Calculated properties

formula  symmetry  case  functional  remark  E_surf [J/m²]  experimental value
SnSb2Te  R3m  (11-20) surface  r2SCAN+rVV10  -  0.60  -
NbTiLa₂O₃N₃ (111)  P2₁  -  r²SCAN  -  1.33  -
Ga₂Zn₆Sb₄Te₅ (100)  P2₁  -  r2SCAN+rVV10  -  0.49  -
AuCuZr₂Hf₂ (001)  P4/mmm  -  r²SCAN  -  1.61  -
delafossite RhCuO₂ (11-20)  R-3m  -  r²SCAN  -  1.56  -
Pt5Si3  Amm2  (001) surface  GGA-PBEsol  -  1.64  -
K₄Rb₂O (10-1)  P2₁/m  -  r²SCAN  perhaps lowered by a distortion  0.11  -
CuNaO (311)  Cmme  -  r²SCAN  -  0.60  -
PdH (201)  Pbam  -  r²SCAN  -  0.87  -
BaNbO3  P23  (100) surface  r²SCAN  -  0.74  -
TcW (100)  P4₂/mmc  -  r²SCAN  -  3.05  -
Cs3KO  P63/mmc  (10-13) surface  r²SCAN  -  0.01  -
In₁₁YN₁₂ (11-21)  P3m1  -  r2SCAN+rVV10  -  1.74  -
Bi₁₁La₁₃O₂₄Se₁₂ (100)  Amm2  -  r²SCAN  -  0.93  -
CdTa2O6  Pnma  (201) surface  r²SCAN  -  0.94  -
GaAl4N5  P3m1  (10-11) surface  r²SCAN  may be polar  2.65  -
CdCl₂ (0001)  P-3m1  -  r2SCAN+rVV10  -  0.10  -
Mg₄B₆O₁₂Te (310)  I-43m  -  r²SCAN  may be polar  1.18  -
CdAg₄Ba (20-23)  P6/mmm  -  GGA-PBEsol  -  0.68  -
Ga (130)  Pnnm  -  r²SCAN  -  0.52  Ga (Cmce): mean surface energy 0.77 J/m² (293 K)
PON (100)  Cc  -  r²SCAN  -  1.30  -
BeSiB2P4  I-4  (110) surface  r²SCAN  may be polar  1.52  -
SiSF₈ (201)  P-4  -  r2SCAN+rVV10  -  0.04  -
Ra3PbO  R-3  (01-12) surface  r²SCAN  perhaps lowered by a distortion  0.13  -